{"compound": "AlN(10-10) passivated with one OH group on every outermost Al and one H atom on every outermost N", "system": "band of the bend of NH bonded to three Al (the lower in wavenumber of 2 such; one mode per cell) at the reacting site before the step O-H* + HfCl4 → O-HfCl3* + HCl, 0.9 nm² cell", "method": "rev-vdW-DF2", "harmonic frequency [cm⁻¹]": 931}